| Compound | Symmetry | Case | Method | Remark | net spin moment [μ_B/atom] |
|---|---|---|---|---|---|
| Ba2CoB6O12 | R-3 | - | r²SCAN | - | 0.1 |
| K3MoF6 | Fm-3m | pressure: 15 GPa | GGA-PBE | - | 0.3 |
| Sr2MnGa3As4 | P2/m | - | GGA-PBE | - | 0.4 |
| TiVS4 | - | 2D sheet | HSEsol | doubtful | 0.2 |
| Mo3VS7Se | P3m1 | (0001) biaxial strain, ε = -0.5% | rev-vdW-DF2 | - | 0.1 |
| BaMnAsBi | I-4m2 | in the BaMnSbBi lattice | GGA-PBE | - | 0.0 |
| InVTe3 | P3m1 | (0001) biaxial strain, ε = +2% | PBE+D3(BJ) | - | 0.4 |
| VPt3Te8 | P2/m | - | PBE+D3(BJ) | - | 0.2 |